Calculated properties

[HSE06 hybrid DFT] beta-Ga2O3 in C2/m, interstitial Si, charge +4: dNN(Si–O) = 1.62 Å, d(Si–O) for the 2nd–4th nearest O atoms = 1.65 Å